DFT results

Q: What does RPBE-D3//r²SCAN+rVV10 give for AlMe2(OiPr) adsorbed on Si(100)-(2×1), with one Cl on each dimer atom (coverage 0.85 per nm², reacted: split into AlC4H10OCl (with Cl from the surface, unbound) and CH3 (on Si), 1 Al-C bond opened) (remark: not checked against measurements; counts from the monomer, though the vapour can be largely dimers; other products may be lower)?
A: The energy change on reactive adsorption of the gas-phase molecule (negative if exothermic) is -1.32 eV.

Q: What does RPBE-D3//r²SCAN+rVV10 give for hexafluorobutadiene adsorbed on amorphous SiO2 with 4.1 Si-CH3 per nm² (coverage 0.69 per nm², reacted: split into C5H3F5 (with CH3 from the surface, unbound) and F (on Si), 1 C-F bond opened and 1 C-C bond formed) (remark: not checked against measurements; one small patch, and a learned potential made the glass; other products may be lower)?
A: The energy change on reactive adsorption of the gas-phase molecule (negative if exothermic) is -2.96 eV.